DFT results

crystal; symmetry; functional; compression modulus [GPa]
rhombohedral TaNi4CuZn4; R-3m, rhombohedral; r2SCAN; 172
orthorhombic BaNi2Ge; Pmmn, orthorhombic; r2SCAN; 66
Ba3B2Se6; R-3c; r2SCAN; 29
monoclinic MgBe2H6; P21, monoclinic; r2SCAN; 28